formula	system	functional	remark	result
TiN(111) with a complete O monolayer at the would-be N positions and 1/3 ML of H bound to O	Ti atom (in Cl3Ti; bonded to 3 Cl, and to 3 O of the surface) of the adsorbed product of the step O-H* + TiCl4 → O-TiCl3* + HCl, coverage 1.08 per nm²	RPBE ΔSCF on r2SCAN+rVV10 geometries	its lab check passed, but had no case like this; an idealized termination; its calibration, in a metal, may not carry over; the product may have lower forms; less sure for a transition metal in a compound	BE(Ti 2p3/2) relative to the Fermi edge with single-line experimental calibration 456.01 eV
pristine anatase TiO2(101)	surface Ti atom (bonded to 5 O, and to Cl of the adsorbate; 0.7 Å below the adsorbate-free surface's top heavy atom; one of 2 alike) beside intact adsorbed TaCl5, coverage 0.86 per nm²	r2SCAN ΔSCF on r2SCAN+rVV10 geometries	its lab check passed, but had no case like this; its calibration, in a metal, may not carry over; less sure, as electrons probably drifted into a level that the hole pulls down; less sure for a transition metal in a compound	Ti 2p3/2 core-level binding energy (CLBE, from the surface's pre-adsorption vacuum level, aligned to one measured peak) 463.30 eV